Experiment gives SrTiO3 (Pm-3m) an electron mass of 1.3 m_e (density-of-states, degenerate n-type, Schottky barrier tunnelling). At the r²SCAN level, SrTiO3 (Imma) shows an electron band mass of 0.71 m_0.
According to r2SCAN+rVV10, SSeZr (P3m1) has a conduction-band effective mass parallel to the ab plane of 0.51 m_0 and an electron effective mass along the c axis of 1.9 m_0.
At the r²SCAN level, AgAuCa4N2 (Amm2) shows a CIE L* of 73, a CIELAB red-green coordinate a* of -1, a colour coordinate b* of 0.00 and a C*_ab of 1.
At the r²SCAN level, Ca3Ce2ZrP6 (C2/m) shows a shortest Zr–P bond length of 2.71 Å, a shortest Ce–P bond length of 2.82 Å and a shortest Ca–P bond length of 2.92 Å.